According to rev-vdW-DF2, cyclo[C(CHCH)CHCHCHCH]* + O* → cyclo[C(CHC)CHCHCHCH]* + OH* on Ru(101̄1) (remark: this method missed its lab check) has an activation barrier from the separately adsorbed reactants of 1.36 eV.